formula, symmetry, theory, remark, formation energy [eV per atom]
Hf6CO2, "P-31m, #162", LAK, doubtful: it includes the strain energy of another functional's geometry, -1.45
TaSrP2O8, "C2/m, #12", PBEsol, -, -2.61